When the gas-phase protolysis Sb(N(CH3)2)3 + HCOOH → Sb(N(CH3)2)2(HCOO) + HN(CH3)2 is calculated with ωB97X-D3(BJ), the d(Sb-N) for the reacting bond of reactant 1 is 2.01 angstrom, the Mayer bond order (MBO) of the reactive Sb–N bond in the first reactant is 0.89, the Hirshfeld stockholder charge of the first reactant's antimony atom is 0.45 e, the length of the reacting H–O bond in the second reactant is 0.97 angstrom and the Mayer's bond order for the reacting hydrogen-oxygen bond in the second-listed reactant is 0.95.